| compound | space group | system | theory | remark | net magnetization [μB/atom] | experiment |
|---|---|---|---|---|---|---|
| Cd3Mn3S2Se4 | P-3m1, no. 164 | - | TM | not the ground state | 1.18 | - |
| L12 CrNi3 | Pm-3m | +2% uniaxial strain along [001], other dimensions held | MS-PBEl | - | 0.55 | - |
| Al2Co3Cu | P4mm, no. 99 | under biaxial strain of -1.5% in the (001) plane | GGA-PBEsol | - | 0.40 | - |
| Ge2MgNdPt | I-4m2, no. 119 | - | GGA-PBEsol | - | 0.67 | - |
| CrCuSe2 | R3m, no. 160 | - | DFT-LDA | - | 0.75 | - |
| Mn2AlB2 MAB phase | Cmmm | +3% biaxial strain in the (001) plane | HSE | doubtful: it relaxed to a cell whose proportions differ from the given one's by over 8% | 1.26 | - |
| Ba3Mn2S6 | I4/mmm, no. 139 | - | optPBE-vdW | - | 0.74 | - |
| ordered TiSi0.25Ge0.75 | Cm, no. 8 | at the lattice parameters of Sn4SiGe3 | AM05 | - | 0.18 | - |
| Ni3Zn | Pm-3m | - | PBEsol+SOC | - | 0.31 | - |
| Heusler Co2MnSi | Fm-3m, no. 225 | under biaxial strain of -1% in the (001) plane | HSE | - | 1.26 | unstrained Co2MnSi (full-Heusler, Fm-3m): saturation moment per atom = 1.27 μB (bulk) |
| H6OsY | R-3m, no. 166 | - | HISS | - | 0.12 | - |
| CuGeF6 | P-1 | -1.5% biaxial strain in the (001) plane, other dimensions held | GGA-PBEsol | - | 0.12 | - |